{"compound": "MgCl2", "space_group": "Pmma, No. 51", "system": "nanosheet, 2-layer", "method": "TPSS", "mean electron effective mass [m_e]": 0.38}